crystal, space group, system, functional, remark, result
α-GeTe, R3m, "(11-20) surface, 4.2 Å film", LAK, -, ionization energy 4.67 eV
Sc₂Ge₂S₅, "P3̄m1, No. 164", "freestanding sheet, 2 monolayers", r2SCAN+rVV10, -, ionization energy 6.11 eV
Cd₃Ag₂Hg₁₀Te₁₅, "C2, No. 5", middle impurity pair, DFT (LDA), -, calculated gap between filled and empty levels 0.000 eV
Cd3SSeTe, P3m1, "(11-20) surface, 4.4 Å film", DFT (PBE), -, mean distance to the nearest neighbour 2.580 Å; distance between the film's outermost nuclei 3.139 Å; shortest distance between two atoms 2.484 Å
Hf2GeSiO8, I-4, "neutral Hf vacancy (site 1 of 2), 24-atom cell", DFT (r2SCAN), -, net spin moment of the cell 4 μB; largest spin moment on one atom 0.646 μB
ordered In₀.₂Ga₀.₆Al₀.₂As, "Imm2, No. 44", -, PET-MAD-S 1.6 (machine-learned potential), -, energy of formation -0.45 eV/atom
α-tin, -, "neutral interstitial copper atom (Cuᵢ), supercell of 32 atoms", r2SCAN+D3(BJ)-ATM, -, density of states within about 0.4 eV of the Fermi level 0.133 states/eV per atom
TiSnS₂Se₂, "Pm, No. 6", "freestanding sheet, 1 monolayer", PBE+D3(BJ), doubtful, work function 5.67 eV